Calculated properties

- Al(CH<sub>3</sub>)<sub>2</sub>(ads) → Al(CH<sub>3</sub>)(ads) + CH<sub>3</sub>(ads) on CoAl(110) (Al/Co termination, Al precoverage 14.3 nm⁻²), periodic surface cell of 0.91 square nanometres: harmonic transition-state theory on RPBE//rev-vdW-DF2 (remark: no saddle, as the path falls straight to the products) log10 of the backward rate constant in s⁻¹ (300 °C, per site at unit coverages) -0.1
- O vacancy close to the Si(110)/SiO<sub>2</sub> interface, 0.7 Å into the amorphous SiO2 from interface 1, total charge 0, reaction: Si-Si + H2 → Si-H + H-Si: r²SCAN (remark: one path at one site in one model; may include a change elsewhere in the stack; only H's modes are counted; not checked against measurements) zero-point correction to the forward barrier (with hydrogen) -0.024 eV, zero-point correction to the forward barrier (with deuterium) -0.017 eV, zero-point correction to the reverse barrier (with hydrogen) -0.089 eV, zero-point correction to the reverse barrier (with deuterium) -0.063 eV, zero-point correction to the reaction energy (with hydrogen) 0.065 eV, zero-point correction to the reaction energy (with deuterium) 0.046 eV
- alpha-Al2O3 in R-3c, Hf on Al's site next to a vacancy of Al, charge 0, spin 1, about C1 symmetry, nucleus: Hf with 6 O at 1.90 to 2.25 Å, part of the defect, 3.48 Å from the atom with the most spin: r2SCAN on HSE06 geometries (remark: the isotropic part lacks core polarization) isotropic ¹⁷⁷Hf hyperfine coupling a -0.82 MHz, axial ¹⁷⁷Hf hyperfine coupling b (A∥ = a + 2b) 0.05 MHz
- amorphous In-Ga-Zn-O (In:Ga:Zn = 3:2:1), Ga atom (bonded to 4 O; 3.12 Å from the defect) at interstitial H (charge -1; as H on metal; nearest metals Zn at 1.7 Å, Zn at 1.8 Å, Ga at 3.1 Å, Zn at 3.1 Å and Ga at 3.2 Å): r²SCAN (remark: not checked against measurements; a learned potential made the glass; usually not the lowest form at this charge; without the cell's charged background, about 0.2 eV higher per unit of positive charge; with the core hole its sign may differ) initial-state Ga 1s binding-energy shift (relative to its element's mean in the defect-free film) -0.04 eV, initial-state Ga 1s binding-energy shift (relative to the same atom without the defect) -0.01 eV
- reaction Hf(N(CH3)2)3(NH)* → Hf(N(CH3)2)3N* + H* on Hf/N-terminated HfN(100): rev-vdW-DF2 N-H distance in the transition state (breaking bond) 1.53 Å, magnitude of the transition state's imaginary frequency (rigid slab) 1369 cm-1, net Bader charge on the adsorbate in the transition state -1.37 e, zero-point correction to the forward barrier -0.13 eV
- monoclinic HfO<sub>2</sub>, H<sub>i</sub>–Va<sub>O</sub> pair, O site type: 3 × Hf at mean 2.08 Å, spin polarization 1 μB at q = +2 and 0 μB at q = +1, metastable minimum used for q = +1: HSE06 + one-dimensional multiphonon theory (remark: one charge is never the lowest (negative U); the pair isn't bound at some charges; other routes probably dominate; such values missed their lab check badly, and real capture can be far faster) direct multiphonon capture cross-section at 300 K (electron capture at charge +2) 2.3e-16 cm², direct multiphonon capture cross-section at 150 K (electron capture at charge +2) 1.8e-16 cm², direct multiphonon capture cross-section at 450 K (electron capture at charge +2) 3.2e-16 cm², direct multiphonon capture coefficient at 300 K (electron capture at charge +2) 2.1e-09 cm³/s, activation energy of the capture cross-section near 300 K (electron capture at charge +2) 0.02 eV
- β-Ga2O3 in C2/m, Fe on Ga's site next to Li on Ga's site, charge +1, spin 3, on the Ga site with 4 O at a mean 1.84 Å and the Ga site with 6 O at a mean 2.00 Å, about C1 symmetry, nucleus: Ga with 4 O at 1.82 to 1.90 Å, 5.42 Å from the atom with the most spin: HSE06 (remark: the isotropic part lacks core polarization) isotropic ⁶⁹Ga hyperfine coupling a -13.4 MHz, axial ⁶⁹Ga hyperfine coupling b (A∥ = a + 2b) 0.20 MHz
- extra Rh atom in PSG with P:Si = 1:8, charge state q = 0, lowest-energy site per supercell, averaged over supercells: DD-PBE0 on r2SCAN geometries (remark: not checked against measurements; the glass is a bond-switching model) solution energy (against a free Rh atom) -1.16 eV
- SiHCl<sub>2</sub> adsorbed on the Ni/Si-terminated (111) surface of NiSi precovered with Ni at 7.8 nm⁻², periodic surface cell of 1.16 square nanometres: RPBE//rev-vdW-DF2 (remark: the same calculation in rev-vdW-DF2 missed its lab check on clean surfaces; an adsorbed state may be short-lived) formation energy (against HCl(g), SiH4(g) and H2(g)) -2.47 eV, change in adsorption energy from the clean surface (positive if weaker) -0.58 eV
- Ga-Zn-O in the amorphous phase (Ga:Zn at. ratio 5:1), O atom (bonded to 2 Ga and 1 Zn; 2.88 Å from the defect) at an O vacancy (charge 0; the missing O was bonded to 3 Ga; nearest metals Ga at 1.5 Å, Ga at 1.6 Å, Ga at 2.1 Å, Ga at 3.6 Å and Ga at 3.7 Å): HSE06 on r2SCAN geometries (remark: such values missed their lab check; a learned potential made the glass) quadrupole coupling C_Q of ¹⁷O 5.78 MHz
- Ni<sub>2</sub>Al<sub>3</sub> in P-3m1, gold diffusion by exchange with a vacancy, at a Ni lattice site with a paired Ni vacancy, rich limits bounded by the pure elements or by spontaneously forming vacancies, no competing compounds included: optB86b-vdW on r2SCAN geometries (remark: the same calculation in r2SCAN missed its lab check; the whole cell distorts, so it may depend on the cell's size; an upper bound; diffusion in real samples may be far faster) activation energy of diffusion with equilibrium vacancies (Ni-rich) 4.47 eV, activation energy of diffusion with equilibrium vacancies (Al-rich) 2.93 eV
- HfSi2 in Cmcm, C49 structure, axes c < a < b, in tension along [100], other stresses relaxed: PBEsol (remark: past the first instability in r2SCAN) true tensile stress (at 22.5% tensile strain) 21.3 GPa
- low-density amorphous InGaZnO<sub>4</sub> (4.75 g/cm³), H atom (neighbours Zn at 1.53 Å (which has 2 O); nearest O at 3.10 and 3.13 Å) at an O vacancy with one H 3.0 Å away (charge -1; as H on metal; the missing O was bonded to 2 In and 1 Zn; the metals nearest to the vacant site are In at 1.4 Å, In at 2.4 Å, Zn at 2.6 Å, Ga at 3.1 Å and In at 3.7 Å): LAK on r2SCAN geometries (remark: such values missed their lab check, which had only other elements; a learned potential made the glass; metals trap two of the electrons, and in HSE06 such forms are almost never as stable as charge +1) quadrupole coupling C_Q of ²H 0.077 MHz, field-gradient asymmetry η 0.03
- amorphous In-Ga-Zn-O (In:Ga:Zn = 2:1:2), In atom (with a share of the trapped electrons; neighbours O at 2.14, 2.15, 2.20 and 2.34 Å; nearest metal Ga at 2.69 Å; 1.87 Å from the defect) at an O vacancy with one H 3.2 Å away (charge -1; as H on metal; the missing O was bonded to 1 In, 1 Ga and 2 Zn; the metals nearest to the vacant site are Ga at 1.5 Å, In at 1.9 Å, Zn at 2.2 Å, In at 3.0 Å and In at 3.6 Å): HSE06 ΔSCF on r2SCAN geometries (remark: not checked against measurements; a learned potential made the glass; metals trap two of the electrons, and in HSE06 such forms are almost never as stable as charge +1; without the cell's charged background, about 0.2 eV higher per unit of positive charge) core-level In 3d binding-energy shift (relative to its element's mean in the defect-free film) -0.23 eV
- C_i at the asymmetric Σ27 GB of fcc Ir, (1 -4 1)/(-11 -4 5), θ = 35.4°, position 18 in the MLIP stability order of 148 sites (most stable = 1), coverage of 1.06 solute atoms per nm²: LAK + Landauer transport (remark: the same calculation in r2SCAN missed its lab check on pure metals' clean boundaries) specific resistance added to the clean boundary's 0.011 fΩ m², specific resistance 0.660 fΩ m², mean electron reflection probability (incident from the (1 -4 1) grain) 57.3 %, mean electron reflection probability (incident from the (-11 -4 5) grain) 56.5 %, Landauer conductance per area 0.8624 ×10¹⁵ S/m²
- SiC in F-43m, Si-site Sn at the Si core of the 90° Lomer dislocation, Burgers vector 1/2⟨110⟩, line along ⟨110⟩, glide plane (001), core structure: 5/7 ring, one defect per 12.3 Å of line: HSE06 on r2SCAN geometries (remark: the same calculation in r2SCAN missed its lab check in Si; the crystal between the cell's cores is strongly sheared) binding energy to the dislocation (positive if they attract, charge 0) 1.43 eV